Computed values

PBE run on TiTaGe₂Si₂ (C2, monoclinic), (100) slab, slab thickness = 4.3 Å finished: surface formation energy = 1.30 J m⁻²
r2SCAN run on Sc4AlN5 (C2/m), (100) surface, 13.5 Å film (remark: doubtful: it includes the strain energy of another functional's geometry) finished: surface formation energy = 3.80 J m⁻²